compound	case	method	remark	result
H at a subsurface interstitial site of Si-terminated PtSi(011)	axes b < a < c, 1.3 H atoms/nm², most stable site up to 2.37 Å deep	r2SCAN+rVV10 on rescaled rev-vdW-DF2 geometries	the same calculation in rev-vdW-DF2 missed its lab check on pure metals; a host atom moved far off its site	absorption energy (H taken from gaseous ½ H2, negative if exothermic) 0.83 eV
subsurface interstitial N under the stepped Ir(211) surface	1.4 N atoms/nm², most stable site 2.15 to 4.3 Å deep	BEEF-vdW on rescaled rev-vdW-DF2 geometries	the same calculation in rev-vdW-DF2 missed its lab check on pure metals	absorption energy (N taken from gaseous NH3 minus 3/2 H2, negative if exothermic) 3.60 eV; energy relative to N on the surface 3.26 eV
subsurface interstitial B under the Si-terminated tetragonal MoSi2(112) surface	1.2 B atoms/nm², most stable site 2.15 to 4.3 Å deep	RPBE on rescaled rev-vdW-DF2 geometries	the same calculation in rev-vdW-DF2 missed its lab check on pure metals	absorption energy (B taken from gaseous BH3 minus 3/2 H2, negative if exothermic) -0.07 eV; energy relative to B on the surface -0.42 eV
F at a subsurface interstitial site of Si-terminated Mo₃Si(110)	F in its lowest-energy position at depths up to 2.15 Å, 1.5 atoms nm⁻²	BEEF-vdW on rescaled rev-vdW-DF2 geometries	the same calculation in rev-vdW-DF2 missed its lab check on pure metals	absorption energy (F taken from gaseous HF minus ½ H2, negative if exothermic) 4.26 eV; energy relative to F on the surface 5.41 eV
N at a subsurface interstitial site of Si-terminated IrSi(011)	axes b < a < c, 1.3 N atoms/nm², most stable site 2.15 to 4.3 Å deep	RPBE on rescaled rev-vdW-DF2 geometries	the same calculation in rev-vdW-DF2 missed its lab check on pure metals; a whole plane shifted sideways, so it may depend on the slab's size	absorption energy (N taken from gaseous NH3 minus 3/2 H2, negative if exothermic) 2.94 eV; energy relative to N on the surface 1.06 eV
H at a subsurface interstitial site of Si-terminated CoSi₂(111)	H areal density 2.0 nm⁻², energetically preferred site between 2.58 and 5.16 Å deep	RPBE on rescaled rev-vdW-DF2 geometries	the same calculation in rev-vdW-DF2 missed its lab check on pure metals; the thin clean slab is slightly more stable with its upper planes slid	absorption energy (H taken from gaseous ½ H2, negative if exothermic) 0.98 eV; energy relative to H on the surface 1.23 eV
interstitial S atom in the subsurface layers of the Ni/Si-terminated NiSi(111) slab	axes b < a < c, 1.3 S atoms/nm², most stable site up to 2.15 Å deep	BEEF-vdW on rescaled rev-vdW-DF2 geometries	the same calculation in rev-vdW-DF2 missed its lab check on pure metals; a whole plane shifted sideways, so it may depend on the slab's size; metastable, as a structure with a displaced host atom lies over 1 eV lower	absorption energy (S taken from gaseous H2S minus H2, negative if exothermic) 3.07 eV; energy relative to S on the surface 4.30 eV
Si at a subsurface interstitial site of Al-terminated Al₃Ta(110)	Si areal density 1.4 nm⁻², energetically preferred site between 2.15 and 5 Å deep	r2SCAN+rVV10 on rescaled rev-vdW-DF2 geometries	the same calculation in rev-vdW-DF2 missed its lab check on pure metals; metastable, as a structure with a displaced host atom lies over 1 eV lower	absorption energy (Si taken from solid Si, negative if exothermic) 3.33 eV
subsurface interstitial O under the Ru(10-10) surface	1.4 O atoms/nm², most stable site up to 2.15 Å deep	BEEF-vdW on rescaled rev-vdW-DF2 geometries	the same calculation in rev-vdW-DF2 missed its lab check on pure metals	absorption energy (O taken from gaseous H2O minus H2, negative if exothermic) 3.37 eV; energy relative to O on the surface 3.65 eV
interstitial C in the Pd(111) subsurface	C areal density 1.7 nm⁻², energetically preferred site between 2.15 and 4.3 Å deep	BEEF-vdW on rescaled rev-vdW-DF2 geometries	the same calculation in rev-vdW-DF2 missed its lab check on pure metals	absorption energy (C taken from gaseous CH4 minus 2 H2, negative if exothermic) 1.56 eV; energy relative to C on the surface -0.44 eV
F at a subsurface interstitial site of Si-terminated NiSi₂(111)	F areal density 2.0 nm⁻², energetically preferred site between 2.58 and 5.16 Å deep	rev-vdW-DF2	this method missed its lab check on pure metals	absorption energy (F taken from gaseous HF minus ½ H2, negative if exothermic) 2.00 eV; energy relative to F on the surface 3.52 eV
subsurface interstitial O under the Al-terminated γ-TiAl(110) surface	indices of the four-atom cell, 1.5 O atoms/nm², most stable site 2.15 to 5 Å deep	rev-vdW-DF2	this method missed its lab check on pure metals	absorption energy (O taken from gaseous H2O minus H2, negative if exothermic) -1.27 eV; energy relative to O on the surface 0.78 eV
interstitial N in the subsurface of Al-terminated θ-CuAl₂(001)	N in its lowest-energy position at depths up to 2.15 Å, 1.4 atoms nm⁻²	rev-vdW-DF2	this method missed its lab check on pure metals	absorption energy (N taken from gaseous NH3 minus 3/2 H2, negative if exothermic) 0.13 eV; energy relative to N on the surface 0.70 eV
interstitial F in the Cu(111) subsurface	F areal density 2.0 nm⁻², energetically preferred site between 2.15 and 4.3 Å deep	BEEF-vdW on rescaled rev-vdW-DF2 geometries	the same calculation in rev-vdW-DF2 missed its lab check on pure metals	absorption energy (F taken from gaseous HF minus ½ H2, negative if exothermic) 2.56 eV; energy relative to F on the surface 2.85 eV
chlorine interstitial in the subsurface region of C54-TiSi₂(111) (Si-terminated)	axes a < b < c, 1.5 Cl atoms/nm², most stable site 2.15 to 4.3 Å deep	rev-vdW-DF2	this method missed its lab check on pure metals; the clean surface is partly reconstructed; metastable, as a structure with a displaced host atom lies over 1 eV lower	absorption energy (Cl taken from gaseous HCl minus ½ H2, negative if exothermic) 3.77 eV; energy relative to Cl on the surface 4.81 eV
interstitial S atom in the subsurface layers of the Al/Ni-terminated NiAl(110) slab	S areal density 1.4 nm⁻², energetically preferred site between 2.15 and 4.3 Å deep	BEEF-vdW on rescaled rev-vdW-DF2 geometries	the same calculation in rev-vdW-DF2 missed its lab check on pure metals; a whole plane shifted sideways, so it may depend on the slab's size; metastable, as a structure with a displaced host atom lies lower	absorption energy (S taken from gaseous H2S minus H2, negative if exothermic) 3.28 eV; energy relative to S on the surface 4.80 eV
interstitial N in the Al(111) subsurface	N in its lowest-energy position at depths up to 2.15 Å, 2.0 atoms nm⁻²	BEEF-vdW on rescaled rev-vdW-DF2 geometries	the same calculation in rev-vdW-DF2 missed its lab check on pure metals	absorption energy (N taken from gaseous NH3 minus 3/2 H2, negative if exothermic) -0.04 eV; energy relative to N on the surface 0.18 eV
interstitial C atom in the subsurface layers of the Al/Sc-terminated Al₃Sc(111) slab	C in its lowest-energy position at depths up to 2.15 Å, 1.1 atoms nm⁻²	r2SCAN+rVV10 on rescaled rev-vdW-DF2 geometries	the same calculation in rev-vdW-DF2 missed its lab check on pure metals	absorption energy (C taken from gaseous CH4 minus 2 H2, negative if exothermic) 1.55 eV; energy relative to C on the surface -0.39 eV
subsurface interstitial O under the Al/Ir-terminated IrAl(110) surface	2.0 O atoms/nm², most stable site 2.15 to 4.3 Å deep	rev-vdW-DF2	this method missed its lab check on pure metals; a whole plane shifted sideways, so it may depend on the slab's size	absorption energy (O taken from gaseous H2O minus H2, negative if exothermic) 3.18 eV; energy relative to O on the surface 3.59 eV
interstitial O atom in the subsurface layers of the Co/Si-terminated CoSi(100) slab	O areal density 1.3 nm⁻², energetically preferred site between 2.15 and 4.3 Å deep	rev-vdW-DF2	this method missed its lab check on pure metals; the clean slab may be magnetic	absorption energy (O taken from gaseous H2O minus H2, negative if exothermic) 2.83 eV
F at a subsurface interstitial site of Si-terminated TaSi₂(10-12)	F in its lowest-energy position at depths up to 2.15 Å, 1.0 atoms nm⁻²	rev-vdW-DF2	this method missed its lab check on pure metals; a host atom moved far off its site	absorption energy (F taken from gaseous HF minus ½ H2, negative if exothermic) 1.86 eV; energy relative to F on the surface 3.06 eV
interstitial H in the Pt(111) subsurface	H in its lowest-energy position at depths up to 2.15 Å, 2.1 atoms nm⁻²	BEEF-vdW on rescaled rev-vdW-DF2 geometries	the same calculation in rev-vdW-DF2 missed its lab check on pure metals	absorption energy (H taken from gaseous ½ H2, negative if exothermic) 0.47 eV; energy relative to H on the surface 0.78 eV
interstitial H in the Rh(100) subsurface	H in its lowest-energy position at depths up to 2.15 Å, 1.7 atoms nm⁻²	r2SCAN+rVV10 on rescaled rev-vdW-DF2 geometries	the same calculation in rev-vdW-DF2 missed its lab check on pure metals	absorption energy (H taken from gaseous ½ H2, negative if exothermic) 0.31 eV; energy relative to H on the surface 0.95 eV
N in a subsurface interstitial site of stepped Mo(321)	N areal density 1.8 nm⁻², energetically preferred site between 2.15 and 4.3 Å deep	r2SCAN+rVV10 on rescaled rev-vdW-DF2 geometries	the same calculation in rev-vdW-DF2 missed its lab check on pure metals	absorption energy (N taken from gaseous NH3 minus 3/2 H2, negative if exothermic) 1.30 eV; energy relative to N on the surface 2.01 eV